Simulation summary

Q: What does r²SCAN give for a Zn atom (bonded to 4 O; 2.76 Å from the defect) at an O vacancy holding one H (charge +1; as H on metal; the missing O was bonded to 2 In and 2 Zn; nearest metals Zn at 2.0 Å, In at 2.3 Å, Zn at 2.4 Å, In at 2.5 Å and Zn at 2.9 Å) in amorphous phase of In-Ga-Zn-O with 5:1:6 cation stoichiometry (remark: not checked against measurements; a learned potential made the glass; without the cell's charged background, about 0.2 eV higher per unit of positive charge; with the core hole its sign may differ)?
A: The Zn 1s BE shift (initial state only) vs. mean Zn BE of the defect-free film is 0.12 eV and the initial-state chemical shift of the Zn 1s XPS binding energy from the same atom's defect-free value is 0.20 eV.

Task: estimate the r²SCAN result for the (0001) I2 intrinsic stacking fault in indium(III) nitride (No. 186) (2% biaxial tensile strain in the plane).
Answer: excess volume per unit fault area, ΔV/A 0.064 Å and electron potential energy discontinuity at the fault, positive if higher on the cation-face side -0.266 eV

Task: estimate the rev-vdW-DF2//r²SCAN+rVV10 result for the reaction Ru(EtCp)(dmpd) → C14H19Ru* + H* (by C-H scission, with the H going to the surface's N; Ru(EtCp)(dmpd) = (2,4-dimethylpentadienyl)(ethylcyclopentadienyl)ruthenium) on pristine TiN(100) (A = 1.16 nm² per cell) (remark: not checked against measurements).
Answer: reaction energy to the adsorbed products, relative to the separated reactants -0.14 eV

Task: estimate the HSE06-D3(BJ)//r²SCAN+rVV10 with a ωB97M-V cluster correction result for the etch step (*O)3SiF + NH3(g) → (*O)2SiF(NH2) + *OH (NH3 breaking the Si-O back bond) on amorphous SiO$_{2}$ surface with a coverage of 4.1 OH/nm² (reacting Si: initial d(Si-F) = 1.58 Å, d(Si-O) = 1.60, 1.61, 1.63 Å, 1.61 Å bond broken, 1.45 nm² supercell) (remark: r2SCAN+rVV10 missed its lab check on barriers; a higher saddle may lie on the way; one patch of a glass that a learned potential made; one site of one small amorphous model; the reference surface relaxed to a lower form; the surface is metastable, as it has a lower form).
Answer: barrier height ΔE‡ above the adsorbed pre-reaction complex 1.07 eV, ΔE‡ measured from the separated reactants 0.41 eV and activation energy of the reverse reaction 1.09 eV